We ran MACE-MPA-0 (machine-learned potential) on monoclinic vanadium chromium molybdenum germanide (V₅Cr₆MoGe₄) (C2) and found that its energy of mixing ΔE_mix (reference states: Cr₃Mo₃Ge₂ and V₃Cr₃Ge₂, both in space group R32) is -2.398 meV/atom.